compound & space group & case & functional & remark & result \\
\hline
CdMnSe$_2$ & #8 & +2.25% strain along [001], no Poisson relaxation & PBEsol & - & calculated energy gap 0.8 eV \\
ordered CuIn$_{0.5}$Ga$_{0.5}$O$_2$ & #187 & uniaxial [0001] strain of +0.75% & BLYP+D3(BJ) & - & strain energy E$_s$ 0.597 meV atom⁻¹; tension-positive uniaxial stress 2.190 GPa \\
ordered Hf$_{0.5}$Zr$_{0.5}$C & #227 & - & revPBE & - & density of states within about 0.4 eV of the Fermi energy 0.153 states/eV per atom \\
Na$_3$SbAs$_2$Br$_2$ & #42 & - & r2SCAN+D3(BJ) & doubtful & density of states within about 0.2 eV of the Fermi energy 0.312 states/eV per atom \\
AuAg & #6 & - & PBEsol & - & minimum distance from Ag to its nearest neighbors 2.850 Å; d$_{max}$ from Ag to its first coordination shell 2.907 Å \\
ordered SnZr$_{0.5}$Ti$_{0.5}$O$_3$ & #160 & - & PBEsol & - & theoretical density 5.889 g/cm³; mean nearest-neighbour (NN) spacing 1.999 Å; unit-cell edge length a 5.709 Å; lattice constant c 14.16 Å; d$_{min}$(Sn–any atom) 2.229 Å \\
CdZnTe2 & P3m1 & - & r2SCAN & doubtful: it includes the strain energy of another functional's geometry & formation enthalpy -0.5 eV/atom \\
ordered Sn$_{0.5}$Ge$_{2.5}$N$_4$ & #166 & - & HSE06@PBE & - & calculated E$_g$^dir 2.548 eV \\
ordered Ta$_{0.25}$Nb$_{0.75}$P & #9 & Cc atomic arrangement with 38% mixed pairs & HSEsol & doubtful: it includes the strain energy of another functional's geometry & energy relative to the ordered C2 structure -0.073 meV atom⁻¹ \\
Hf$_3$Cu$_4$Ge$_2$ & #189 & - & r2SCAN & - & density of states within about 0.2 eV of the Fermi energy 0.303 states/eV per atom \\
Au3Cu5Sn8 & P-3m1 & - & vdW-DF-cx & - & atomic volume 20 Å³/atom \\
Cu3Au-type Ni$_3$Pt & - & - & PET-OMat-S (machine-learned potential) & - & atomic volume 12 Å³/atom \\